First-principles data

[r2SCAN] La₄RuCu (C2/c): formation energy per atom = -0.2 eV/atom